Computed values

## orthorhombic Pb<sub>3</sub>O<sub>4</sub> (red lead) (space group Pbam), substitutional P impurity at the O site (PO) (3-fold site), 1 out of 16
HSE06 hybrid DFT results
calculated largest energy gap near the Fermi level: 1.051 eV
calculated energy separation between the highest filled and lowest empty states: 0.150 eV
total spin moment per cell: 1 μB
highest spin magnetic moment among all atomic sites: 0.421 μB
measured: undoped Pb3O4 (red lead, P42/mbc): band gap 2.25 eV

## triclinic GaAlAsSb (space group P1), neutral As on the Al site (AsAl) (site 1 of 3), 36 atoms per supercell
HSE06 hybrid DFT results
calculated largest energy gap near the Fermi level: 0.562 eV
calculated energy separation between the highest filled and lowest empty states: 0.562 eV

## In4Se3S (space group Imm2), As substituting for Se (site 1 of 3), 1 in 12
HSE06+D3(BJ) results
calculated largest energy gap near the Fermi level: 0.808 eV
calculated energy separation between the highest filled and lowest empty states: 0.000 eV

## Cd6SSeTe4 (space group Cm), neutral Te vacancy defect (site 2 of 4), simulation box of 24 atoms
HSE06 hybrid DFT results
calculated largest energy gap near the Fermi level: 1.428 eV
calculated energy separation between the highest filled and lowest empty states: 1.428 eV

## tetragonal Ge<sub>3</sub>N<sub>4</sub> (germanium nitride) (space group I4<sub>1</sub>/amd)
DD-r²SCANH results
calculated largest energy gap near the Fermi level: 3.699 eV
calculated energy separation between the highest filled and lowest empty states: 3.699 eV

## MgIn2Se4 (space group I-4), Te substituting for Se, 1 in 20
HISS results
calculated largest energy gap near the Fermi level: 2.600 eV
calculated energy separation between the highest filled and lowest empty states: 2.600 eV

## hexagonal Ga<sub>4</sub>SeS<sub>3</sub> (space group P-6m2), substitutional Zn impurity at the Ga site (ZnGa) (site 4 of 4), 1 out of 24
HSE06+D3(BJ) results
calculated largest energy gap near the Fermi level: 1.696 eV
calculated energy separation between the highest filled and lowest empty states: 0.000 eV
highest spin magnetic moment among all atomic sites: 0.119 μB

## orthorhombic In<sub>2</sub>Ga<sub>2</sub>P<sub>3</sub>As (space group Amm2), substitutional Al impurity at the In site (AlIn), 1 out of 8
MN12-SX results
calculated largest energy gap near the Fermi level: 1.318 eV
calculated energy separation between the highest filled and lowest empty states: 1.318 eV

## orthorhombic CaPdO<sub>3</sub> (space group Cmcm)
DD-r²SCANH results
calculated largest energy gap near the Fermi level: 2.273 eV
calculated energy separation between the highest filled and lowest empty states: 2.273 eV

## tetragonal AgCuCdSiTe<sub>4</sub> (space group I-4)
r2SCAN meta-GGA results
calculated largest energy gap near the Fermi level: 0.624 eV
calculated energy separation between the highest filled and lowest empty states: 0.624 eV

## CaSnO3 (space group P21/c), neutral O vacancy (next to 2 Ca and 2 Sn), 40-atom cell
r2SCAN meta-GGA results
calculated largest energy gap near the Fermi level: 2.011 eV
calculated energy separation between the highest filled and lowest empty states: 2.011 eV
measured: undoped CaSnO3 (perovskite, Pnma): optical gap 4.44 eV

## Ba2HfTe4 (space group P21/m), Sc substituting for Hf, 1 in 4
GGA-PBEsol results
calculated largest energy gap near the Fermi level: 0.790 eV
calculated energy separation between the highest filled and lowest empty states: 0.000 eV

## K2H6SnO6 (space group R-3)
r²SCAN+SOC results
calculated largest energy gap near the Fermi level: 4.609 eV
calculated energy separation between the highest filled and lowest empty states: 4.609 eV

## Ag2TeS2Se (space group Cmc21)
HSE06 hybrid DFT results
calculated largest energy gap near the Fermi level: 2.180 eV
calculated energy separation between the highest filled and lowest empty states: 2.180 eV

## cubic aluminum antimonide, substitutional Br impurity at the Sb site (BrSb), 1 out of 16
AM05 results
calculated largest energy gap near the Fermi level: 0.754 eV
calculated energy separation between the highest filled and lowest empty states: 0.000 eV
measured: undoped AlSb (F-43m): band gap 1.63 eV (300 K)

## monoclinic RbKAuSb (space group P2<sub>1</sub>/m)
r2SCAN meta-GGA results
calculated largest energy gap near the Fermi level: 1.177 eV
calculated energy separation between the highest filled and lowest empty states: 1.177 eV

## chalcopyrite silver indium sulfide, substitutional Nb impurity at the In site (NbIn), 1 out of 10
HSE06 hybrid DFT results
calculated largest energy gap near the Fermi level: 0.806 eV
calculated energy separation between the highest filled and lowest empty states: 0.497 eV
total spin moment per cell: 2 μB
highest spin magnetic moment among all atomic sites: 1.237 μB
measured: undoped AgInS2 (chalcopyrite, I-42d): band gap 1.9 eV

## tetragonal YGaAl<sub>6</sub>N<sub>8</sub> (space group P-42m), substitutional Sc impurity at the Y site (ScY), 1 out of 4
GW (G₀W₀@PBE) results
calculated largest energy gap near the Fermi level: 3.610 eV
calculated energy separation between the highest filled and lowest empty states: 3.610 eV

## monoclinic W<sub>3</sub>MoSSe<sub>7</sub> (space group Pm), neutral Se monovacancy (VSe) (site 3 of 7), 24 atoms per supercell
r²SCAN+rVV10 results
calculated largest energy gap near the Fermi level: 0.699 eV
calculated energy separation between the highest filled and lowest empty states: 0.699 eV

## cubic CaSiO3 perovskite (space group Pm-3m), Pd substituting for Si, 7.14% Pd
B1WC results
remark: doubtful: the cells may differ in a second way, such as a distortion that only some of them made, so their differences needn't come from the stated change
calculated largest energy gap near the Fermi level: 3.236 eV
calculated energy separation between the highest filled and lowest empty states: 3.236 eV

## tetragonal BaH<sub>5</sub>O<sub>3</sub>Br (space group P4/nmm), substitutional Te impurity at the Br site (TeBr), 1 out of 4
HSE06+D3(BJ) results
calculated largest energy gap near the Fermi level: 3.399 eV
calculated energy separation between the highest filled and lowest empty states: 0.952 eV
total spin moment per cell: 1 μB
highest spin magnetic moment among all atomic sites: 0.734 μB

## pyrite-type GeN<sub>2</sub>
mBJ results
calculated largest energy gap near the Fermi level: 3.605 eV
calculated energy separation between the highest filled and lowest empty states: 3.605 eV

## hexagonal RbAlPH (space group P6<sub>3</sub>mc), substitutional Sn impurity at the P site (SnP), 1 out of 18
HSE06 hybrid DFT results
calculated largest energy gap near the Fermi level: 1.186 eV
calculated energy separation between the highest filled and lowest empty states: 1.186 eV
total spin moment per cell: 1 μB
highest spin magnetic moment among all atomic sites: 0.248 μB

## rhombohedral Pb<sub>8</sub>S<sub>3</sub>SeTe<sub>4</sub> (space group R-3m), neutral Se on the Pb site (SePb) (next to 3 S and 3 Te), 32 atoms per supercell
DD-RSH-CAM+SOC results
calculated largest energy gap near the Fermi level: 0.347 eV
calculated energy separation between the highest filled and lowest empty states: 0.347 eV

## trigonal MgCd<sub>4</sub>Hg<sub>3</sub>S<sub>8</sub> (space group P3m1), substitutional Al impurity at the Hg site (AlHg) (site 3 of 3), 1 out of 9
AM05 results
calculated largest energy gap near the Fermi level: 0.603 eV
calculated energy separation between the highest filled and lowest empty states: 0.000 eV

## monoclinic Sr<sub>3</sub>CaSn<sub>4</sub>O<sub>12</sub> (space group Pm), neutral O monovacancy (VO) (site 2 of 8), 40 atoms per supercell
HSE06 hybrid DFT results
calculated largest energy gap near the Fermi level: 1.840 eV
calculated energy separation between the highest filled and lowest empty states: 1.840 eV

## Fr2PtTe2 (space group Immm), neutral Fr interstitial, 35-atom cell
MS-PBEl results
calculated largest energy gap near the Fermi level: 1.103 eV
calculated energy separation between the highest filled and lowest empty states: 0.000 eV

## AgC4N3 (space group Ima2), Rh substituting for Ag, 16.7% Rh
HLE16 results
calculated largest energy gap near the Fermi level: 1.597 eV
calculated energy separation between the highest filled and lowest empty states: 1.597 eV

## Cs2Ni3S4 (space group P63/mmc), Br substituting for S (site 1 of 2), 1 in 16
HSE06 hybrid DFT results
calculated largest energy gap near the Fermi level: 0.818 eV
calculated energy separation between the highest filled and lowest empty states: 0.000 eV
total spin moment per cell: 1 μB
highest spin magnetic moment among all atomic sites: 0.394 μB

## orthorhombic La<sub>3</sub>ScO<sub>6</sub> (space group Amm2), substitutional Cl impurity at the O site (ClO) (next to 2 Sc), 1 out of 18
GGA-PBEsol results
calculated largest energy gap near the Fermi level: 3.317 eV
calculated energy separation between the highest filled and lowest empty states: 0.151 eV

## monoclinic ZnVF<sub>5</sub> (space group C2/c), substitutional O impurity at the F site (O<sub>F</sub>) (site 1 of 3), dopant: O, 5%
HSE06 hybrid DFT results
calculated largest energy gap near the Fermi level: 3.053 eV
calculated energy separation between the highest filled and lowest empty states: 3.053 eV
total spin moment per cell: 7 μB
highest spin magnetic moment among all atomic sites: 1.640 μB

## tetragonal Sn<sub>6</sub>SiO<sub>8</sub> (space group I-4m2), substitutional Zn impurity at the Sn site (ZnSn), 1 out of 12
PBE0 results
calculated largest energy gap near the Fermi level: 2.659 eV
calculated energy separation between the highest filled and lowest empty states: 2.659 eV